DFT results

compound, symmetry, functional, bulk elastic modulus [GPa]
monoclinic Ca2HfSnO6 (calcium hafnium tin oxide), #14, r²SCAN, 169